Simulation summary

crystal & space group & case & functional & result \\
\hline
ZrPd$_{14}$Sn & No. 123 & neutral O interstitial (O$_\text{i}$), 32-atom cell & HSE06 hybrid DFT & near-Fermi-level density of states (DOS, window half-width ≈ 0.4 eV) 0.581 states/eV per atom \\
Ru$_2$AuAl$_3$ & - & (110) film, about 11 Å thick (on the ordered crystal's own axes) & HSE06 hybrid DFT & near-Fermi-level density of states (DOS, window half-width ≈ 0.2 eV) 0.201 states/eV per atom \\
Zr5P2S4 & R-3m & Se substituting for P, 1 in 6 & DFT-LDA & near-Fermi-level density of states (DOS, window half-width ≈ 0.4 eV) 0.368 states/eV per atom \\
SrHfZr$_2$N$_4$ & No. 160 & - & OFR2 & near-Fermi-level density of states (DOS, window half-width ≈ 0.4 eV) 0.241 states/eV per atom \\